r²SCAN molecular dynamics run on rearranged form of amorphous HfO2 with F, then modified (added HF: 5.0 per nm²), recoil ejection of HF from the surface, recoil: 1.587 eV to whole HF, direction: outward normal, surface attachment: 1 F-Hf bond, depth of group's F below highest atom: 2.49 Å, cell: 1.19 nm², temperature: 0 K, one trajectory (remark: may be off, as the trajectory didn't conserve energy well; a learned potential made the glass) finished: rise of the HF (at 13.3 fs) = 0.500 Å, rise of the HF (at 28.3 fs) = 1.00 Å, rise of the HF (at 46.3 fs) = 1.54 Å, rise of the HF (at 64.3 fs) = 2.01 Å, rise of the HF (at 85.3 fs) = 2.50 Å, rise of the HF (at 109.3 fs) = 3.01 Å